(101)-oriented alpha-cristobalite SiO<sub>2</sub> with 4.9 Q3 Si-OH surface sites per nm², band of the antisymmetric C-H stretch of CH3 bonded to Si (6 modes per cell) at the reacting site before the step O-SiMe3* + GaMe3 → O-GaMe2* + SiMe4 (earlier: SiMe3(NMe2) binds at O-H and loses NMe2 as HNMe2), supercell cross-section 1.6 nm² by PBEsol (remark: such values missed their lab check in r2SCAN+rVV10) → harmonic vibrational frequency (intensity-weighted average) 3036 1/cm